DFT (PBEsol) gives the point defect Si$_{\mathrm{P}}$ (site 4 of 5) in In$_{6}$P$_{5}$Sb (space group #1) (1/15 substitution) an a of 4.202 angstrom, a b of 8.492 angstrom, a lattice parameter c of 9.514 angstrom, an avg. dopant–NN distance (4 neighbors) of 2.545 angstrom and an atomic volume change ΔΩ/Ω$_{0}$ of 0.176 %. DFT (r2SCAN) gives MgZn5O6 (space group Cm) an a of 11.80 angstrom, a b of 3.245 angstrom and a lattice parameter c of 7.642 angstrom.